Task: estimate the DFT (PBE) result for v_C× (site 4 of 6) in SnSiC₂ in P3m1 (supercell size: 36 atoms).
Answer: net spin moment of the cell 0.074 μB and largest spin moment on one atom 0.005 μB

Q: What does PET-OMAD-S (machine-learned potential) give for Ti_Al× (site 2 of 4) in Ti₃Al₅ in Pmmm (supercell size: 32 atoms, chemical potential limit: Ti-rich)?
A: The formation energy is 0.17 eV.

Task: estimate the vdW-DF result for Bi_Mo (site 1 of 4) in Mo₄S₅Se₃ in P3m1 (on 1 of 12 sublattice sites).
Answer: calculated gap between filled and empty levels 0.000 eV

Q: What does DFT (PBEsol) give for a Ta₂AsP(112̄0) slab in P6̄m2 (10.0 Å thick layer)?
A: The work function is 4.28 eV.

Q: What does r2SCAN meta-GGA give for Ge₂SnSiO₈ in Pmmm (remark: doubtful: it includes the strain energy of another functional's geometry)?
A: The energy of mixing from GeSiO4 and GeSnO4 in the Pmmm structure is 32.48 meV/atom.

Q: What does PW91 give for the (001) surface of ZnP2 in P41212 (18.4 Å film)?
A: The electron affinity is 3.60 eV.

Q: What does PET-OMAD-S (machine-learned potential) give for RhSi in P21/c?
A: The formation energy is -0.90 eV per atom.
In experiments on RhSi (P213), the formation enthalpy is -122.17 kJ/mol, or -0.63312 eV/atom.

Task: estimate the DFT (PBE) result for a Cd₅S₃Se₂(112̄0) slab in R3m (4.2 Å thick layer) (remark: doubtful: it includes the strain energy of another functional's geometry).
Answer: surface energy 0.25 J/m²

Task: estimate the DFT (PBEsol) result for C_N (site 1 of 8) in InGaAl₂N₄ in Cm (on 1 of 16 sublattice sites) (remark: doubtful).
Answer: net spin moment of the cell 0.125 μB and largest spin moment on one atom 0.036 μB

Q: What does r²SCAN+rVV10 give for Sn₂SiGeO₈ in Immm?
A: The formation energy is -2.10 eV per atom.

Task: estimate the HSE06 hybrid DFT result for the (010) surface of Y3Ru in Pnma (9.1 Å film).
Answer: calculated band gap 0.00 eV

Q: What does DFT (PBE) give for Hf_Ti× (next to 6 N) in Hf₂TiCN₂ in P3m1 (supercell size: 36 atoms)?
A: The density of states within about 0.4 eV of the Fermi level is 0.279 states/eV per atom.

Task: estimate the PBE+D3(BJ) result for a sheet of TaS₂ (tantalum disulphide) in R3̄m (3 layers thick).
Answer: mean distance to the nearest neighbour 2.467 Å, height between the outermost atoms 14.99 Å and mean spacing of the layers 5.950 Å

Task: estimate the PET-MAD-S 1.6 (machine-learned potential) result for Sc₃AlN₄ in Pm3̄m.
Answer: formation energy -1.93 eV per atom

Q: What does DFT (PBE) give for a (112̄0) slab of Sc₂O₃ (scandium(III) oxide) in R3̄ (8.1 Å thick layer) (remark: doubtful: it includes the strain energy of another functional's geometry)?
A: The surface energy is 1.33 J/m².

Q: What does HSE06@PBE give for AlN (aluminium nitride) in F4̄3m?
A: The calculated band gap is 4.63 eV.
Experimentally, AlN (F-43m) has a band gap of 5.4 eV (zincblende, 0 K).

Q: What does PET-OMAD-S+D3(BJ) (machine-learned potential) give for Hf3SSe5 in Cm?
A: The shear modulus (Hill average) is 32.61 GPa, the Young's modulus (Hill average) is 78.24 GPa and the Poisson's ratio (Hill average) is 0.200.

Task: estimate the PET-OMAD-S+D3(BJ) (machine-learned potential) result for the (11-20) surface of CdZn4Se3Te2 in R3m (6.2 Å film).
Answer: surface energy 0.54 J/m²

Q: What does revPBE+D3(BJ) give for a sheet of Ga₂TeSe (remark: doubtful: it includes the strain energy of another functional's geometry)?
A: The energy of mixing from GaSe and GaTe as such sheets is 8.026 meV/atom.

Task: estimate the PBE+D4 result for MgCdTe₂ in P3m1 (remark: doubtful: it includes the strain energy of another functional's geometry).
Answer: formation energy -0.60 eV per atom

Q: What does rVV10 give for Ge2SSe in P21/m (remark: doubtful)?
A: The mean electron effective mass is 0.26 electron masses.

Q: What does MACE-MPA-0 (machine-learned potential) give for In₂AlGaP₄ in Cm?
A: The volume is 23.6 Å³ per atom.

Q: What does PBE+D3(BJ) give for a sheet of BiInSb₂Te₆ in Cm (1 monolayer) (remark: doubtful)?
A: The ionization potential is 5.10 eV.

Q: What does r2SCAN meta-GGA give for Ta substituting for Nb in KSrNbPO6 in F-43m (1 in 4)?
A: The density of states within about 0.4 eV of the Fermi level is 0.394 states/eV per atom.